First-principles data

PBEsol run on PbSb2O6 [R3, #146] finished: electron effective mass = 1.04 m_e
rSCAN run on Ba3HfTi2O9 [Amm2, #38], uniaxial strain ε = -1% along [001] finished: electron effective mass = 0.91 m_e
PBE run on ordered CuCl0.5Br0.5 [P3m1, #156], under biaxial strain of +1.6% in the (0001) plane finished: electron effective mass = 0.17 m_e
PBE run on Na2PbO2 [C2/c] finished: electron effective mass = 0.80 m_e
PBE+D3 run on SnSi5C6 [P3m1, #156], under biaxial strain of +2.25% in the (0001) plane finished: electron effective mass = 0.38 m_e
TPSS run on cubic RbGeI3 finished: electron effective mass = 0.10 m_e
LDA run on Li2HfO3 [C2/c, #15] finished: electron effective mass = 0.63 m_e
PBE run on BaCaTi2O6 [Imm2, #44] finished: electron effective mass = 0.92 m_e
PBEsol run on MgCdZnSe3 [P3m1, #156], in the MgCdZnS3 lattice finished: electron effective mass = 0.13 m_e
PBE run on Ge3Si11 [Imm2, #44], P = 3 GPa finished: electron effective mass = 0.28 m_e
PBEsol run on TaNbO5 [P21/m, #11], [001]–[010] shear strain: +2.25% finished: electron effective mass = 0.58 m_e
PBE run on LiInS2 [P3m1, #156] finished: electron effective mass = 0.19 m_e